Computed values

Compound & Space group & Theory & Mean atoms-in-molecules (AIM) basin volume for Ce [Å3] & Mean atoms-in-molecules (AIM) basin volume for Co [Å3] & Mean atoms-in-molecules (AIM) basin volume for Cd [Å3] \\
\hline
CeCoCd & Cmcm & DFT (r2SCAN) & 20.1 & 16.0 & 23.4 \\